Calculated properties

When Ba2SrIn2As4 (C2/m) (+2.4% biaxial strain in the (001) plane, other dimensions held) is calculated with TASK, the calculated band gap is 0.70 eV.